| crystal | space group | system | method | remark | substitution energy [eV] |
|---|---|---|---|---|---|
| MgHgZnSe3 | P3m1 | Tl substituting for Hg, 1 in 4 | r2SCAN | - | 0.50 |
| pyrite-type IrO2 | - | substitutional Si on the O site, on 1 of 32 sublattice sites | PBEsol | - | 2.39 |
| Zn2KBO3Br2 | R32 | substitutional As on the O site, on 1 of 12 sublattice sites | MACE-MPA-0 (machine-learned potential) | - | 5.44 |
| V2TaTiGe2 | P4mm | substitutional Pb on the Ta site, on 1 of 4 sublattice sites | PET-OMat-S (machine-learned potential) | - | 3.81 |
| berndtite (SnS2) | P-3m1 | substitutional As on the Sn site, on 1 of 9 sublattice sites | r2SCAN+rVV10 | - | 2.01 |
| AlPd2Y | P6_3/mmc | substitutional Cd on the Al site, on 1 of 8 sublattice sites | HSE06 | - | 0.95 |
| AgCuFe2O4 | P-6m2 | Mn substituting for Ag, 1 in 4 | r2SCAN+rVV10 | doubtful: it includes the strain energy of another functional's geometry | -1.11 |
| LaPt4Ag | F-43m | Ni substituting for Pt, 1 in 16 | r2SCAN | - | 0.75 |
| D03-ordered AlFe3 | - | substitutional Sc on the Al site, on 1 of 8 sublattice sites | PBEsol | - | 1.19 |
| In2Ag5Au | Pbam | substitutional Cd on the Ag site (site 3 of 3), on 1 of 20 sublattice sites | HSE06 | doubtful: it includes the strain energy of another functional's geometry | 0.03 |
| ZrTe | P-6m2 | substitutional Cd on the Zr site, on 1 of 18 sublattice sites | r2SCAN | - | 2.81 |
| 1T-SnSe2 | - | substitutional Ge on the Se site, on 1 of 18 sublattice sites | LAK | doubtful: it includes the strain energy of another functional's geometry | 3.18 |
| WYN2 | Pnma | substitutional C on the N site (next to 3 W and 3 Y), on 1 of 16 sublattice sites | r2SCAN+D3(BJ)-ATM | - | 1.97 |
| Zr2S3Se | - | Cl substituting for S (site 1 of 3) in a sheet, 1 in 18 | r2SCAN+D3(BJ)-ATM | doubtful: it includes the strain energy of another functional's geometry | -0.31 |
| ilmenite-type ZnSiO3 | R-3 | substitutional Na on the Zn site, on 1 of 8 sublattice sites | HSE06 | doubtful: it includes the strain energy of another functional's geometry | 2.68 |
| Pt3In2 | P63/mmc | Rh substituting for Pt, 1 in 24 | PET-MAD-S 1.6 (machine-learned potential) | - | 0.39 |
| Ga2CuTa | P4/mmm | substitutional Mo on the Ta site, on 1 of 8 sublattice sites | HSE06 | - | 0.69 |
| alpha-MoNiO4 | C2/m | substitutional Na on the Mo site (site 2 of 2), on 1 of 4 sublattice sites | HSE06 | - | 10.35 |
| LiNbO3-type ZnTiO3 | R3c | Cr substituting for Zn, 1 in 8 | r2SCAN | - | -0.59 |
| wurtz-stannite CdAg2SiS4 | - | substitutional Bi on the Cd site, on 1 of 4 sublattice sites | HSE06 | - | 2.21 |
| Mg2GeSiN4 | Pmn2_1 | substitutional Fe on the Si site, on 1 of 4 sublattice sites | MACE-MPA-0 (machine-learned potential) | - | 4.25 |
| WAl5 | P6322 | Rh substituting for W, 1 in 8 | HSE06 | doubtful | -1.08 |
| Pt3MnY2Si4 | P-4m2 | substitutional Ni on the Mn site, on 1 of 4 sublattice sites | r2SCAN+rVV10 | doubtful: it includes the strain energy of another functional's geometry | -3.02 |
| Zn6Hg2S5Se3 | R3m | substitutional As on the Se site (site 1 of 3), on 1 of 9 sublattice sites | SOGGA | doubtful: it includes the strain energy of another functional's geometry | 1.90 |
| infinite-layer CuSrO2 | - | substitutional Cr on the Cu site, on 1 of 8 sublattice sites | r2SCAN | doubtful: the cells may be in different spin or electronic states, so their differences needn't come from the stated change | -2.38 |
| L21 AlRu2Nb | - | substitutional Pd on the Al site, on 1 of 8 sublattice sites | r2SCAN | - | 3.21 |
| fluorite-type PtSn2 | Fm-3m | Be substituting for Pt, 1 in 8 | HSE06 | - | 2.65 |
| ZnAg2Mg | Fm-3m | substitutional Cd on the Mg site, on 1 of 8 sublattice sites | r2SCAN | - | 0.50 |
| As2SSe2 | C2/m | substitutional Cd on the As site (6-fold site), on 1 of 12 sublattice sites | HSE06+D3(BJ) | doubtful: it includes the strain energy of another functional's geometry | -0.42 |
| Ba6Ni5O15 | R32 | Se substituting for Ni (site 2 of 3), 1 in 5 | r2SCAN+rVV10 | doubtful: it includes the strain energy of another functional's geometry | 0.54 |
| PtLuAs | P6_3/mmc | substitutional Ni on the Pt site, on 1 of 12 sublattice sites | PBEsol | - | 0.39 |
| 2H-CuScO2 | P6_3/mmc | substitutional Sr on the Sc site, on 1 of 8 sublattice sites | PBEsol | - | 3.97 |